{"compound": "Al", "space_group": "Fm-3m", "system": "complex of substitutional Cu_Al with off-centre S_Al, separated by 3.11 Å, their lattice sites by 2.82 Å, no host atom adjacent to both, 3 Al around S, 108-site supercell", "method": "PBEsol on rescaled r2SCAN geometries", "remark": "the same calculation in r2SCAN missed its lab check on indium's pairs in Cu and Ag; takes r2SCAN's k-mesh correction, which is too large for this functional; may include binding to the vacancy beside S; may not be converged with the k-mesh", "binding energy (positive for attraction) [eV]": 0.048}
{"compound": "Sb single atom + V_S(top) + V_S(bottom), nearest pair, in free-standing 1T-TiS2 monolayer", "method": "RPBE on r2SCAN+rVV10 geometries", "remark": "the same calculation in r2SCAN+rVV10 missed its lab check; includes a lasting relaxation of the sheet; the empty opening is metastable", "−ΔE_ads at the most stable site, relative to the free atom [eV]": 1.58, "ΔETS for atom permeation, referenced to the gas-phase atom [eV]": -0.47, "relative energy of the deepest site (zero: adatom on pristine sheet) [eV]": -0.39, "energy at the top of the pass-through path measured from the adatom state on the pristine monolayer [eV]": 0.72}